{"formula": "gaseous InCl3(NH3)", "case": "name: amminetrichloroindium", "xc": "binary-encounter-Bethe (BEB) theory on G0W0 levels//ωB97X-D3(BJ)", "remark": "this method missed its lab check", "maximum total electron-impact ionization cross section [Å²]": 17.4}
{"formula": "amorphous In-Ga-Zn oxide (In:Ga:Zn = 3:2:1)", "case": "In atom (bonded to 6 O; 3.94 Å from the defect) at interstitial H (charge +1; as a hydroxyl; nearest metals Zn at 2.4 Å, In at 2.5 Å, Zn at 2.5 Å, Ga at 2.6 Å and Zn at 2.7 Å)", "xc": "DFT-r2SCAN", "remark": "not checked against measurements; a learned potential made the glass; without the cell's charged background, about 0.2 eV higher per unit of positive charge; with the core hole its sign may differ", "ΔE_B(In 1s, initial state) with respect to the pristine-film In average [eV]": 0.43, "In 1s binding energy shift without final-state effects, relative to the same atom in the absence of the defect [eV]": 0.15}
{"formula": "B4C", "sg": "No. 8", "case": "Ag in an interstitial position (Ag_i)", "xc": "DFT-HSE06", "remark": "a lower state may be missing; less sure for a partly filled d or f shell; the host's gap may be too narrow; this method missed its lab check", "charge-state transition level (+/-) referenced to the VBM [eV]": 2.67, "charge-state transition level (+/-) under the CBM [eV]": 1.14}
{"formula": "α-Al2O3", "sg": "No. 167", "case": "In-on-Al substitution (In_Al), most favourable atomic arrangement for each defect charge", "xc": "DFT-HSE06", "remark": "not checked against measurements", "ΔV_rel (q = +1, E_F = E_V) [Å³]": 11.2, "relaxation volume ΔV_rel of the +1 charge state, Fermi energy at the conduction band edge [Å³]": 19.4}
{"formula": "RhH(PF3)3 + NH3 → RhH2(NH2)(PF3)3 (gas phase, oxidative addition)", "xc": "transition-state theory with Eckart tunneling on ωB97M-V//ωB97X-D3(BJ)", "remark": "this method missed its lab check on rates; in ωB97M-V at 300 °C it's limited by the product's own Gibbs energy, so only an upper bound; a species has a lower, rearranged form; needs a change of spin, so may be far slower; may be far slower at low pressure; a path in another spin may be far faster; a species is a high-lying triplet, not what would really form", "log10 of the singlet-channel high-pressure limiting rate coefficient in cm³ molecule⁻¹ s⁻¹ at 100 °C": -48.2, "log10 of the singlet-channel high-pressure limiting rate coefficient in cm³ molecule⁻¹ s⁻¹ at 200 °C": -40.4, "log10 of the singlet-channel high-pressure limiting rate coefficient in cm³ molecule⁻¹ s⁻¹ at 300 °C": -35.2, "log10 of the singlet-channel high-pressure limiting rate coefficient in cm³ molecule⁻¹ s⁻¹ at 400 °C": -31.5}
{"formula": "SnO2 (P42/mnm) doped on the Sn site at an atomic ratio As/(As + Sn) = 2.08% (5.7×10²⁰ cm⁻³)", "case": "without spin-orbit coupling, periodic arrangement of neutral dopant atoms, undoped bulk r2SCAN cell dimensions", "xc": "TASK on r²SCAN geometries", "remark": "not checked against measurements", "change in VBM energy due to doping, with the host atom cores as reference [eV]": 0.002, "unfolded weight at the valence band edge E_v [%]": 99, "As character of the VBM [%]": 0.0, "host-core-aligned shift of the conduction band minimum (CBM) with doping [eV]": -0.215, "Bloch spectral weight of the CB edge [%]": 92, "As share of the CB edge [%]": 5.0}
{"formula": "zero-bias MIM junction of FE HfO2(001) (Pca2_1) with Mo(110) on both sides", "case": "8 cation planes thick, bcc Mo strained to fit the film, abrupt single-domain model, polarization counted from cubic fluorite, with 1/2 O added for each outermost cation at its top interface, polarized toward the top interface", "xc": "r²SCAN+rVV10", "remark": "the same calculation in HSE06 missed its lab check", "electron Schottky barrier height with polarization pointing away from the interface [eV]": 1.84, "conduction-band offset from the electrode Fermi level (P toward the interface) [eV]": 1.66, "p-type SBH (polarization away from the interface) [eV]": 3.11, "hole barrier Φ_h at the interface with positive bound polarization charge [eV]": 3.29}
{"formula": "c-In2O3", "case": "Al-Mo pair (Al_In–Mo_In), charge +1, spin 1, on the In site with 6 O at a mean 2.18 Å and the In site with 6 O at a mean 2.19 Å, about C1 symmetry, nucleus: In with 6 O at 2.16 to 2.28 Å, 3.38 Å from the atom with the most spin", "xc": "DFT-HSE06", "remark": "the isotropic part lacks core polarization", "¹¹⁵In hyperfine A-tensor eigenvalue with the smallest absolute value [MHz]": 113, "principal ¹¹⁵In hyperfine coupling constant of intermediate magnitude [MHz]": 114, "largest-magnitude principal value of the ¹¹⁵In hyperfine tensor [MHz]": 119}
{"formula": "HCOO adsorbed on Ru(0001) precovered with 3.1 Me-amd per nm²", "case": "1.59 nm² cell, Me-amd: N,N'-dimethylacetamidinate", "xc": "RPBE//rev-vdW-DF2", "remark": "the same calculation in rev-vdW-DF2 missed its lab check on clean surfaces; the clean surface's cell may differ in width", "change in adsorbate binding energy from the clean surface (positive = weakened, negative = strengthened) [eV]": 1.26}
{"formula": "excess nitrogen atom in a-Ta4N", "case": "averaged over cells, 50% occupancy of the most stable site in equilibrium with ideal N2 gas", "xc": "PBEsol on rescaled r²SCAN geometries", "remark": "not checked against measurements; a learned potential made the glass", "common logarithm of the gas pressure p (bar) at 25 °C": -90.8, "common logarithm of the gas pressure p (bar) at 100 °C": -70.7, "common logarithm of the gas pressure p (bar) at 400 °C": -35.3}
{"formula": "bare C54-TiSi2(001)", "case": "Ti atom (bonded to 4 Br, and to 2 Si and 2 Ti of the surface) of intact adsorbed TiBr4, coverage 0.64 per nm²", "xc": "r²SCAN ΔSCF on r²SCAN+rVV10 geometries", "remark": "its lab check passed, but had no case like this; the thin slab distorts; the surface is metastable, as it has a lower form; partly dissociated, with a bond stretched by over 18%; less sure for a transition metal in a compound", "titanium 2p3/2 core-electron binding energy shift (ΔCEBE) from the same level in the substrate [eV]": 0.98, "ΔBE_initial(Ti 2p3/2) vs. substrate peak [eV]": 1.31, "final-state (screening) contribution to the Ti 2p3/2 binding energy shift from the substrate line [eV]": -0.33}
{"formula": "single H substituting for one O in amorphous In–Mg oxide of composition In:Mg = 5:1", "case": "charge: 0, H–In bonds: 1.82 Å and 1.97 Å, nearest O to H: 2.81 Å", "xc": "DFT-r2SCAN", "remark": "a learned potential made the glass", "q_Bader(H) [e]": -0.45}